Relaxed structures from a DFT study of these cases:
- an O vacancy with 2 N in place of 2 O beside it near the interface of orthorhombic Hf0.5Zr0.5O2(100) on amorphous Al2O3
- an O vacancy near the interface of orthorhombic Hf0.5Zr0.5O2(100) on amorphous Al2O3

They can include metastable forms and reference structures, such as a clean host or a free molecule. Learned potentials proposed many of the starting structures, and made any amorphous part.

A periodic cell (Al54Hf25N2O178Zr25, charge +2), relaxed in r2SCAN:
284
Lattice="11.3069 0 0 0.0483 11.343 0 0 0 24.4208" pbc="T T T"
O 7.112 3.951 0.03
O 6.209 1.57 0.089
O 3.615 8.174 0.104
O 7.464 8.736 0.137
O 4.493 10.758 0.092
O 1.403 3.4 0.17
O 4.69 4.47 0.222
O 8.617 6.13 0.16
O 10.072 10.086 0.378
O 8.984 2.167 0.485
O 11.127 6.453 0.52
O 1.821 10.976 0.522
Zr 6.442 11.056 0.908
Zr 4.141 6.374 1.036
Zr 1.922 1.637 1.131
Zr 8.865 4.252 1.133
Zr 11.104 8.33 1.219
Hf 5.548 3.022 1.444
Hf 1.077 5.065 1.403
Hf 9.882 0.618 1.538
Hf 7.541 7.222 1.493
Hf 3.259 9.723 1.457
O 3.797 1.807 1.809
O 8.178 10.948 1.972
O 10.657 4.034 2.063
O 1.553 8.592 2.067
O 5.928 6.177 2.226
O 9.447 7.922 2.413
O 0.425 1.132 2.497
O 7.317 3.406 2.547
O 2.801 5.636 2.52
O 5.1 10.202 2.475
O 6.078 1.208 2.7
O 3.872 7.997 2.741
O 1.643 3.392 2.783
O 8.376 5.671 2.787
O 10.6 10.259 2.852
O 0.387 6.403 3.107
O 7.108 8.534 3.126
O 2.66 10.934 3.127
O 9.407 1.76 3.213
O 4.888 3.933 3.209
Zr 4.369 0.635 3.707
Zr 8.815 9.664 3.693
Zr 11.157 2.896 3.764
Zr 6.598 5.129 3.842
Zr 2.128 7.424 3.778
Hf 7.567 1.84 4.049
Hf 3.085 4.088 4.094
Hf 9.886 6.383 4.051
Hf 5.335 8.661 4.085
Hf 0.821 10.902 4.085
O 3.194 2.022 4.633
O 10.018 4.352 4.649
O 7.731 11.117 4.634
O 5.452 6.618 4.696
O 0.984 8.867 4.666
O 0.177 1.284 5.136
O 2.436 5.826 5.134
O 9.241 8.106 5.095
O 4.706 10.395 5.144
O 6.96 3.532 5.175
O 5.818 1.305 5.37
O 1.326 3.563 5.407
O 8.101 5.848 5.371
O 3.571 8.131 5.415
O 10.39 10.379 5.423
O 8.875 2.033 5.813
O 4.366 4.296 5.837
O 11.153 6.577 5.818
O 6.635 8.856 5.826
O 2.106 11.08 5.858
Zr 1.989 1.796 6.386
Zr 8.773 4.098 6.374
Zr 4.265 6.365 6.397
Zr 11.055 8.639 6.38
Zr 6.526 10.907 6.383
Hf 10.013 0.634 6.687
Hf 5.526 2.881 6.72
Hf 0.998 5.162 6.7
Hf 7.794 7.435 6.695
Hf 3.283 9.704 6.763
O 3.814 1.732 7.318
O 10.61 4.029 7.288
O 6.114 6.284 7.253
O 8.369 10.815 7.291
O 1.562 8.579 7.37
O 7.297 3.411 7.747
O 2.763 5.668 7.735
O 0.484 1.132 7.756
O 9.563 7.958 7.766
O 5.078 10.201 7.844
O 6.177 1.154 8.035
O 1.639 3.405 8.048
O 8.491 5.683 7.971
O 10.739 10.186 8.02
O 3.93 7.956 8.059
O 9.439 1.785 8.456
O 4.942 4.004 8.469
O 0.424 6.32 8.492
O 7.215 8.509 8.499
O 2.718 10.843 8.524
Zr 11.116 2.922 9.022
Zr 6.679 5.166 8.99
Zr 2.175 7.366 9.03
Zr 8.933 9.707 9.004
Zr 4.409 0.61 9.054
Hf 3.137 4.039 9.308
Hf 9.902 6.378 9.334
Hf 0.835 10.964 9.289
Hf 7.641 1.896 9.367
Hf 5.422 8.572 9.424
O 5.442 6.521 9.849
O 7.795 11.182 9.91
O 3.238 2.035 9.951
O 10.036 4.369 9.971
O 1.317 8.964 10.191
O 0.169 1.307 10.343
O 7.08 3.608 10.327
O 2.546 5.738 10.294
O 9.349 8.125 10.422
O 8.107 5.902 10.548
O 4.726 10.336 10.597
O 10.399 10.428 10.572
O 5.812 1.366 10.717
O 1.318 3.608 10.736
O 3.687 7.991 10.767
O 6.762 8.895 11.089
O 2.074 11.189 11.113
O 8.893 1.993 11.153
O 4.441 4.165 11.191
O 11.198 6.639 11.184
Zr 1.893 1.798 11.567
Zr 8.66 4.133 11.647
Zr 6.689 10.881 11.572
Zr 4.234 6.147 11.655
Zr 11.061 8.746 11.661
Hf 2.953 9.573 11.731
Hf 7.964 7.405 11.95
Hf 0.893 5.143 12.009
Hf 10.092 0.641 12.126
Hf 5.318 2.69 12.246
O 6.007 6.729 12.376
O 10.501 4.105 12.625
O 8.547 10.684 12.666
O 2.522 6.049 12.818
O 1.548 8.467 12.845
O 3.442 2.024 12.861
O 0.435 1.605 12.964
O 7.119 3.237 12.976
O 8.397 5.688 13.1
O 9.696 8.076 13.141
O 11.24 10.338 13.053
O 5.932 0.545 13.21
O 7.364 8.385 13.74
O 3.082 10.227 13.729
O 1.372 3.902 13.814
O 9.479 1.9 13.863
Al 11 2.951 13.928
Al 5.921 7.424 14.015
O 4.416 4.011 14.067
Al 8.707 9.541 14.075
Al 2.936 3.064 14.248
Al 1.276 9.886 14.19
Al 2.166 7.077 14.289
Al 7.983 2.623 14.37
N 4.103 7.288 14.416
O 0.329 6.331 14.466
Al 7.931 5.562 14.797
Al 10.245 7.385 14.769
Al 6.342 0.25 14.885
O 6.247 5.909 14.915
Al 4.47 5.432 15.154
Al 4.028 9.872 15.195
N 4.984 8.314 15.336
O 7.757 10.52 15.254
O 6.954 1.758 15.447
O 8.272 3.985 15.437
O 1.566 8.442 15.354
O 10.072 9.099 15.355
Al 0.906 4.888 15.488
O 2.571 5.59 15.492
O 2.289 2.246 15.572
O 10.853 3.727 15.603
O 0.841 11.017 15.578
O 9.017 6.585 15.744
O 4.986 11.24 15.822
Al 1.612 1.012 16.516
Al 11.024 10.041 16.556
O 3.093 9.988 16.662
Al 9.462 3.845 16.764
O 4.444 5.011 16.908
Al 6.023 8.033 17.003
Al 8.164 10.248 16.96
Al 2.129 8.632 17.061
Al 7.296 1.951 17.165
O 1.033 5.182 17.311
O 7.782 8.569 17.258
O 9.042 2.223 17.356
O 9.759 10.864 17.407
Al 2.84 5.601 17.459
O 6.659 6.41 17.493
Al 4.273 11.04 17.544
O 7.21 0.246 17.709
Al 8.534 6.849 17.699
O 2.786 0.78 17.842
O 0.386 1.333 17.761
O 6.39 3.188 17.836
O 3.03 7.34 17.756
O 0.638 9.211 17.829
Al 5.89 4.827 17.891
O 5.296 9.393 17.857
O 9.052 5.037 17.999
O 10.274 7.179 18.293
Al 10.039 1.081 18.354
Al 0.138 5.867 18.655
O 5.015 0.233 19.05
Al 1.597 1.117 19.173
O 3.064 5.334 19.29
Al 11.285 8.36 19.315
Al 6.874 0.1 19.441
O 1.172 7.036 19.492
Al 4.984 9.232 19.572
O 1.642 2.862 19.741
O 5.801 4.91 19.662
O 7.963 6.786 19.731
Al 3.026 7.228 19.742
O 10.187 2.174 19.808
O 4.966 7.485 19.827
O 3.189 9.214 19.795
O 8.832 0.217 19.879
O 10.822 4.783 19.888
Al 9.012 5.141 20.011
O 0.48 11.208 19.958
Al 3.033 3.877 20.239
O 9.768 8.922 20.157
O 6.812 1.614 20.341
O 4.419 2.809 20.321
O 8.063 3.717 20.318
Al 6.264 6.438 20.314
O 6.446 9.987 20.319
O 2.709 0.549 20.502
Al 4.388 1.063 20.462
Al 0.075 3.236 20.455
Al 6.231 3.362 20.475
Al 8.587 2.016 20.625
Al 2.031 10.243 20.736
Al 10.24 10.593 20.674
O 0.77 8.979 20.974
Al 8.868 7.699 21.159
O 9.257 6.002 21.618
O 3.005 7.18 21.783
O 2.508 4.295 21.934
O 4.987 0.273 21.951
O 0.223 2.753 22.147
O 6.357 6.248 22.059
O 7.712 8.704 22.062
Al 6.317 10.275 22.078
O 6.193 3.491 22.282
O 8.73 2.064 22.394
O 0.443 6.356 22.439
Al 0.256 8.114 22.408
O 2.766 10.098 22.405
O 10.257 10.602 22.419
O 5.268 8.89 22.532
Al 2.107 5.903 22.63
Al 3.567 8.55 22.792
Al 1.804 2.978 22.923
O 9.854 8.01 22.913
Al 3.639 0.124 23.113
Al 6.548 7.773 23.103
Al 10.046 6.006 23.303
O 7.428 10.884 23.35
O 2.747 1.596 23.393
Al 7.275 2.475 23.377
Al 10.183 2.463 23.419
Al 6.035 4.964 23.388
Al 8.835 9.594 23.408
O 10.034 4.224 23.777
O 0.812 8.944 23.823
Al 0.244 10.685 23.813
O 11.157 1.097 24.239
O 5.926 6.67 24.333
O 2.411 5.836 24.361

A periodic cell (Al54Hf25N2O178Zr25, charge +2), relaxed in r2SCAN:
284
Lattice="11.3069 0 0 0.0483 11.343 0 0 0 24.4208" pbc="T T T"
O 6.194 1.575 0.105
O 7.097 3.948 0.078
O 3.627 8.177 0.116
O 7.532 8.671 0.096
O 4.477 10.768 0.087
O 1.388 3.385 0.171
O 4.684 4.466 0.222
O 8.622 6.109 0.161
O 10.07 10.077 0.373
O 8.922 2.162 0.457
O 11.125 6.434 0.516
O 1.786 10.978 0.536
Zr 6.41 11.076 0.912
Zr 4.137 6.378 1.041
Zr 1.898 1.624 1.14
Zr 8.855 4.26 1.142
Zr 11.085 8.309 1.21
Hf 1.074 5.055 1.411
Hf 3.233 9.732 1.447
Hf 9.851 0.619 1.538
Hf 5.529 3.035 1.462
Hf 7.538 7.218 1.493
O 3.772 1.821 1.816
O 8.147 10.943 1.961
O 10.637 4.03 2.064
O 1.523 8.605 2.062
O 5.907 6.193 2.23
O 9.424 7.934 2.421
O 0.384 1.156 2.503
O 2.777 5.655 2.534
O 5.064 10.226 2.473
O 7.287 3.428 2.584
O 6.047 1.227 2.724
O 3.838 8.014 2.735
O 1.612 3.408 2.798
O 8.35 5.682 2.798
O 10.548 10.297 2.855
O 0.347 6.412 3.104
O 7.069 8.549 3.107
O 2.616 10.963 3.117
O 9.357 1.773 3.21
O 4.853 3.954 3.222
Zr 4.316 0.671 3.708
Zr 8.767 9.691 3.685
Zr 11.108 2.922 3.775
Zr 2.08 7.454 3.773
Zr 6.561 5.154 3.856
Hf 7.525 1.877 4.077
Hf 3.046 4.117 4.108
Hf 9.85 6.409 4.062
Hf 5.294 8.688 4.067
Hf 0.772 10.936 4.082
O 3.148 2.053 4.643
O 0.906 8.897 4.641
O 7.676 11.142 4.627
O 9.962 4.375 4.666
O 5.407 6.645 4.703
O 0.114 1.317 5.143
O 2.379 5.859 5.141
O 9.176 8.138 5.099
O 4.654 10.427 5.126
O 6.896 3.574 5.216
O 5.777 1.343 5.414
O 1.269 3.594 5.415
O 8.054 5.881 5.399
O 3.513 8.171 5.376
O 10.323 10.422 5.427
O 8.811 2.077 5.834
O 11.089 6.616 5.816
O 6.577 8.89 5.823
O 2.046 11.127 5.845
O 4.305 4.33 5.859
Zr 1.917 1.835 6.398
Zr 8.699 4.132 6.409
Zr 4.194 6.412 6.39
Zr 10.967 8.683 6.371
Zr 6.48 10.937 6.376
Hf 9.956 0.673 6.708
Hf 0.921 5.195 6.707
Hf 7.731 7.472 6.711
Hf 3.232 9.749 6.712
Hf 5.457 2.927 6.762
O 3.746 1.763 7.321
O 10.535 4.052 7.304
O 6.043 6.332 7.272
O 1.498 8.644 7.286
O 8.286 10.885 7.302
O 2.68 5.726 7.733
O 0.415 1.174 7.764
O 7.222 3.474 7.815
O 9.483 8.014 7.781
O 5.007 10.271 7.815
O 8.395 5.747 8.033
O 3.874 8.018 7.985
O 10.623 10.264 8.025
O 6.086 1.234 8.135
O 1.566 3.451 8.063
O 9.351 1.838 8.492
O 4.85 4.093 8.495
O 0.313 6.342 8.471
O 7.13 8.604 8.502
O 2.648 10.864 8.525
Zr 11.04 2.964 9.041
Zr 6.561 5.251 9.026
Zr 2.053 7.477 8.969
Zr 8.841 9.78 9.038
Zr 4.322 0.646 9.06
Hf 3.025 4.16 9.329
Hf 0.769 10.921 9.297
Hf 7.565 1.952 9.437
Hf 9.826 6.472 9.362
Hf 5.318 8.696 9.359
O 5.347 6.686 9.848
O 0.838 8.874 9.921
O 7.735 11.242 9.945
O 3.25 2.112 9.962
O 9.966 4.444 9.998
O 0.126 1.31 10.334
O 2.355 5.857 10.268
O 6.902 3.684 10.424
O 9.204 8.202 10.465
O 8.022 5.981 10.625
O 3.418 8.208 10.582
O 4.708 10.422 10.578
O 1.279 3.596 10.732
O 10.303 10.513 10.673
O 5.81 1.396 10.967
O 8.872 2.14 11.155
O 4.283 4.443 11.175
O 11.041 6.699 11.243
O 6.653 8.932 11.162
O 1.97 11.037 11.16
Zr 1.882 1.695 11.501
Zr 4.064 6.507 11.6
Zr 10.989 8.8 11.633
Zr 8.612 4.234 11.701
Zr 6.628 10.887 11.687
Hf 0.833 5.188 11.932
Hf 7.816 7.442 12.025
Hf 3.257 9.666 12.041
Hf 10.049 0.798 12.1
Hf 5.26 3.028 12.101
O 5.93 6.703 12.409
O 10.467 4.207 12.644
O 3.474 2.042 12.708
O 2.377 6.135 12.737
O 8.448 10.913 12.733
O 1.422 8.732 12.779
O 0.448 1.697 12.952
O 7.071 3.281 12.972
O 8.274 5.771 13.197
O 9.506 8.208 13.229
O 10.914 10.43 13.319
N 3.909 8.132 13.412
O 5.639 10.859 13.478
O 9.494 2.046 13.844
O 2.89 10.652 13.823
Al 11.012 3.068 13.935
O 1.421 3.957 13.851
Al 5.538 7.548 13.968
Al 2.92 2.935 14.147
O 4.43 3.857 14.06
Al 2.201 7.315 14.077
Al 9.288 9.889 14.072
O 7.101 8.433 14.155
Al 1.238 10.017 14.23
Al 7.945 2.662 14.345
O 0.325 6.429 14.448
Al 10.181 7.382 14.796
Al 4.327 10.08 14.825
Al 7.696 5.697 14.877
O 5.907 6.034 14.898
Al 6.592 11.205 14.997
O 7.049 1.551 15.284
Al 4.439 5.12 15.251
O 2.804 5.893 15.301
O 1.606 8.507 15.296
N 6.055 8.871 15.261
O 8.225 10.561 15.33
O 8.12 4.063 15.412
Al 1.03 5.038 15.399
O 10.275 9.033 15.499
O 2.411 2.23 15.575
O 10.865 3.915 15.569
O 0.886 11.038 15.682
O 8.951 6.59 15.774
O 5.069 0.04 15.909
O 3.512 9.694 16.372
Al 1.736 0.999 16.507
Al 9.424 3.924 16.653
Al 11.255 9.931 16.683
Al 2.367 8.553 16.933
Al 7.368 1.845 17.02
O 4.462 4.816 16.98
Al 6.414 8.145 16.99
Al 8.492 10.221 17.041
O 9.141 2.225 17.151
O 1.262 5.192 17.233
O 6.775 6.399 17.38
O 8.09 8.583 17.47
Al 4.415 10.88 17.463
O 6.546 3.166 17.644
Al 2.993 5.583 17.615
O 10.05 10.857 17.564
O 7.431 0.188 17.705
O 2.801 0.434 17.797
O 0.582 1.492 17.755
Al 8.689 6.815 17.752
O 3.186 7.3 17.806
Al 6.032 4.781 17.852
O 0.932 9.109 17.874
O 5.452 9.285 17.895
O 9.093 5.004 17.998
Al 10.226 1.223 18.151
O 10.454 7.099 18.266
Al 0.297 5.782 18.626
O 5.132 0.234 18.939
Al 1.727 1.018 19.167
Al 0.163 8.274 19.339
Al 6.956 0.039 19.422
O 3.189 5.277 19.384
O 1.304 6.912 19.533
O 5.966 4.845 19.613
Al 5.082 9.115 19.589
O 10.207 2.045 19.741
O 8.06 6.739 19.704
O 1.736 2.768 19.784
O 10.915 4.664 19.801
Al 3.134 7.188 19.827
O 3.311 9.139 19.844
O 5.061 7.388 19.886
Al 9.109 5.061 19.994
O 0.597 11.153 19.972
O 8.764 0.088 20.085
O 9.921 8.845 20.14
O 6.817 1.585 20.302
O 4.507 2.784 20.338
O 8.166 3.634 20.327
Al 3.098 3.807 20.305
Al 6.38 6.366 20.325
O 6.454 9.964 20.331
Al 4.551 1.022 20.402
Al 0.119 3.109 20.405
O 2.866 0.482 20.464
Al 6.319 3.327 20.521
Al 8.613 1.892 20.63
Al 10.294 10.559 20.641
Al 2.135 10.197 20.735
O 0.915 8.893 20.978
Al 8.963 7.664 21.141
O 9.359 5.955 21.578
O 3.097 7.133 21.826
O 5.062 0.268 21.954
O 2.541 4.258 21.97
O 7.781 8.674 22.024
O 0.222 2.714 22.122
O 6.467 6.196 22.068
Al 6.369 10.261 22.08
O 6.268 3.471 22.312
O 8.753 2.014 22.395
O 0.495 6.341 22.449
Al 0.307 8.103 22.418
O 2.825 10.079 22.416
O 10.345 10.538 22.398
Al 2.15 5.876 22.648
O 5.337 8.867 22.553
Al 3.635 8.538 22.804
Al 1.794 2.949 22.927
O 9.898 7.965 22.91
Al 3.683 0.137 23.071
Al 6.62 7.738 23.09
Al 10.086 5.983 23.297
O 2.735 1.568 23.389
Al 7.345 2.453 23.446
Al 10.187 2.45 23.406
Al 6.057 4.947 23.407
Al 8.867 9.566 23.395
O 7.455 10.854 23.378
O 10.036 4.204 23.779
O 0.831 8.931 23.845
Al 0.252 10.673 23.82
O 11.128 1.094 24.25
O 5.92 6.659 24.316
O 2.413 5.822 24.384

A periodic cell (Al54Hf25N2O178Zr25, charge +2), relaxed in r2SCAN:
284
Lattice="11.3069 0 0 0.0483 11.343 0 0 0 24.4208" pbc="T T T"
O 6.208 1.559 0.112
O 7.097 3.95 0.075
O 8.607 6.124 0.149
O 3.613 8.169 0.104
O 7.461 8.72 0.124
O 4.477 10.754 0.091
O 1.385 3.397 0.166
O 4.679 4.462 0.235
O 10.06 10.08 0.37
O 8.94 2.162 0.456
O 11.117 6.44 0.516
O 1.803 10.974 0.519
Zr 6.427 11.044 0.912
Zr 4.135 6.371 1.043
Zr 1.913 1.635 1.131
Zr 8.862 4.258 1.137
Zr 11.094 8.32 1.209
Hf 1.071 5.059 1.407
Hf 9.865 0.615 1.532
Hf 5.541 3.017 1.461
Hf 7.536 7.218 1.489
Hf 3.244 9.719 1.453
O 3.787 1.804 1.811
O 8.166 10.942 1.964
O 10.649 4.014 2.057
O 1.542 8.578 2.055
O 5.923 6.179 2.23
O 9.441 7.918 2.409
O 0.409 1.132 2.489
O 2.795 5.629 2.524
O 5.089 10.195 2.467
O 7.313 3.402 2.573
O 6.065 1.206 2.723
O 3.86 7.99 2.735
O 1.634 3.387 2.785
O 8.371 5.669 2.784
O 10.584 10.265 2.838
O 0.377 6.386 3.104
O 7.101 8.534 3.114
O 2.646 10.932 3.117
O 9.39 1.753 3.208
O 4.883 3.933 3.22
Zr 4.354 0.63 3.712
Zr 8.807 9.662 3.686
Zr 11.145 2.89 3.767
Zr 6.595 5.124 3.849
Zr 2.114 7.418 3.775
Hf 7.556 1.844 4.069
Hf 3.076 4.082 4.101
Hf 9.879 6.377 4.054
Hf 5.328 8.651 4.074
Hf 0.806 10.902 4.074
O 3.188 2.019 4.632
O 0.959 8.864 4.638
O 7.723 11.114 4.626
O 10.007 4.345 4.655
O 5.445 6.61 4.701
O 0.163 1.28 5.129
O 2.426 5.822 5.136
O 9.227 8.103 5.089
O 4.698 10.387 5.127
O 6.943 3.537 5.205
O 5.82 1.3 5.405
O 1.317 3.554 5.41
O 8.098 5.844 5.377
O 3.565 8.125 5.397
O 10.375 10.379 5.413
O 8.861 2.035 5.824
O 11.14 6.571 5.809
O 6.629 8.851 5.813
O 2.097 11.08 5.842
O 4.352 4.288 5.851
Zr 1.975 1.789 6.391
Zr 8.763 4.095 6.393
Zr 4.251 6.36 6.399
Zr 11.033 8.639 6.367
Zr 6.535 10.894 6.38
Hf 10.006 0.629 6.692
Hf 0.979 5.155 6.7
Hf 7.789 7.434 6.698
Hf 3.28 9.704 6.726
Hf 5.513 2.883 6.751
O 3.805 1.719 7.315
O 10.602 4.003 7.297
O 6.105 6.282 7.26
O 1.557 8.585 7.295
O 8.354 10.822 7.289
O 0.474 1.118 7.745
O 2.747 5.663 7.733
O 7.292 3.418 7.795
O 9.556 7.957 7.763
O 5.071 10.208 7.812
O 8.478 5.691 7.986
O 3.91 7.973 8.043
O 10.704 10.205 8.008
O 6.157 1.174 8.11
O 1.629 3.389 8.059
O 9.429 1.778 8.475
O 4.921 4.029 8.482
O 0.406 6.299 8.464
O 7.202 8.536 8.479
O 2.717 10.833 8.518
Zr 11.113 2.888 9.032
Zr 6.659 5.179 9.002
Zr 2.121 7.419 9.008
Zr 8.925 9.707 9.027
Zr 4.398 0.593 9.055
Hf 3.096 4.093 9.306
Hf 9.91 6.392 9.339
Hf 0.841 10.866 9.281
Hf 7.645 1.885 9.421
Hf 5.401 8.622 9.378
O 5.411 6.588 9.821
O 1 8.858 9.938
O 7.824 11.19 9.915
O 3.325 2.061 9.969
O 10.043 4.363 9.969
O 0.248 1.235 10.328
O 2.48 5.801 10.282
O 6.983 3.603 10.401
O 9.349 8.119 10.428
O 4.815 10.365 10.549
O 8.106 5.876 10.551
O 10.372 10.445 10.63
O 1.368 3.57 10.75
O 3.606 8.157 10.787
O 5.877 1.33 10.916
O 8.957 2.033 11.149
O 6.789 8.869 11.066
O 4.378 4.333 11.153
O 11.197 6.627 11.211
O 2.17 10.997 11.191
Zr 1.948 1.671 11.511
Zr 4.203 6.341 11.589
Zr 6.715 10.808 11.626
Zr 8.707 4.129 11.652
Zr 11.136 8.768 11.658
Hf 0.956 5.157 11.982
Hf 7.981 7.384 11.954
Hf 5.325 2.908 12.093
Hf 3.394 9.726 12.128
Hf 10.13 0.652 12.162
O 5.998 6.722 12.37
O 10.558 4.147 12.628
O 3.532 1.997 12.752
O 2.544 6.138 12.796
O 1.653 8.646 12.805
O 8.51 10.774 12.76
O 0.505 1.662 12.946
O 7.123 3.181 12.953
O 8.351 5.649 13.111
O 9.719 8.073 13.124
O 11.155 10.366 13.111
O 5.631 10.906 13.344
O 7.412 8.325 13.748
O 9.544 1.955 13.86
Al 11.06 3.005 13.937
O 1.465 3.948 13.868
O 2.888 10.613 13.926
Al 5.853 7.552 13.962
N 4.058 8.041 13.957
O 4.445 3.852 14.095
Al 8.741 9.515 14.093
Al 2.95 2.904 14.191
Al 2.249 7.259 14.2
Al 1.219 9.995 14.226
Al 7.999 2.587 14.333
O 0.383 6.394 14.452
Al 7.799 5.573 14.786
Al 10.223 7.338 14.751
Al 6.307 0.01 14.899
O 6.057 5.971 14.854
Al 4.494 5.17 15.23
Al 3.998 10.039 15.193
O 6.974 1.585 15.279
O 1.578 8.511 15.345
N 5.004 8.517 15.306
O 7.782 10.409 15.321
O 8.171 3.973 15.407
Al 1.011 4.981 15.419
O 2.783 5.837 15.399
O 10.07 9.03 15.387
O 2.272 2.133 15.517
O 10.868 3.848 15.58
O 0.731 11.033 15.644
O 8.955 6.548 15.711
O 4.925 0.017 15.936
Al 1.597 0.969 16.549
Al 11.004 9.972 16.593
Al 9.428 3.856 16.696
O 3.074 10.051 16.695
Al 7.294 1.869 17.027
O 4.412 4.844 16.964
Al 5.978 8.029 16.989
Al 2.165 8.648 17.047
Al 8.168 10.185 17.022
O 9.046 2.192 17.24
O 1.165 5.239 17.233
O 7.755 8.512 17.303
O 6.601 6.365 17.426
Al 2.921 5.656 17.512
O 9.76 10.807 17.468
Al 4.259 11.082 17.585
O 7.224 0.221 17.709
O 6.42 3.135 17.685
Al 8.513 6.817 17.683
O 0.381 1.347 17.789
O 3.102 7.383 17.778
O 0.663 9.173 17.845
O 2.779 0.823 17.887
Al 5.924 4.751 17.89
O 5.292 9.393 17.867
O 8.994 5.008 17.966
Al 10.022 1.091 18.313
O 10.287 7.134 18.258
Al 0.193 5.855 18.596
O 5.021 0.252 19.074
Al 1.587 1.127 19.202
O 3.102 5.355 19.324
Al 11.297 8.326 19.313
Al 6.868 0.117 19.442
O 1.198 7.013 19.469
O 5.84 4.862 19.647
Al 5.004 9.219 19.581
O 7.958 6.761 19.699
O 10.169 2.177 19.774
O 1.647 2.877 19.751
O 10.834 4.769 19.804
Al 3.044 7.247 19.783
O 4.988 7.471 19.84
O 3.213 9.212 19.835
O 8.819 0.215 19.892
Al 9.023 5.128 19.97
O 0.489 11.199 19.986
O 9.775 8.901 20.137
O 8.075 3.714 20.331
Al 3.04 3.884 20.257
Al 6.272 6.404 20.309
O 6.453 9.996 20.322
O 6.809 1.622 20.352
O 4.426 2.819 20.363
Al 0.063 3.234 20.43
O 2.706 0.555 20.53
Al 4.383 1.07 20.483
Al 6.246 3.352 20.547
Al 8.587 2.006 20.624
Al 2.027 10.241 20.745
Al 10.23 10.583 20.658
O 0.782 8.946 20.962
Al 8.869 7.683 21.138
O 9.282 5.99 21.579
O 3.01 7.176 21.791
O 2.512 4.298 21.947
O 4.982 0.271 21.964
O 7.712 8.68 22.047
O 0.214 2.762 22.129
O 6.362 6.219 22.056
Al 6.309 10.278 22.079
O 6.223 3.471 22.332
O 8.741 2.047 22.388
O 0.445 6.348 22.435
Al 0.25 8.106 22.404
O 2.753 10.093 22.417
O 10.254 10.573 22.405
O 5.269 8.883 22.527
Al 2.108 5.902 22.641
Al 3.568 8.552 22.796
Al 1.793 2.977 22.919
O 9.849 7.989 22.908
Al 3.625 0.123 23.115
Al 6.547 7.756 23.091
Al 10.041 5.999 23.289
O 7.425 10.872 23.348
O 2.732 1.596 23.395
Al 7.327 2.455 23.443
Al 10.183 2.462 23.404
Al 6.035 4.95 23.413
Al 8.828 9.579 23.399
O 10.018 4.219 23.77
O 0.802 8.937 23.819
Al 0.231 10.678 23.808
O 11.135 1.095 24.23
O 5.917 6.66 24.327
O 2.404 5.834 24.37
